Simulation summary

With r2SCAN+rVV10, we obtain for adsorbed AsH₃ on a bare monoclinic ZrO₂ (1̄11) surface (non-dissociative adsorption, θ = 0.75 nm⁻²) a shortest As-Zr bond length between adsorbate and surface of 3.02 Å and a maximum adsorption-induced As–H bond length change of -0.013 Å.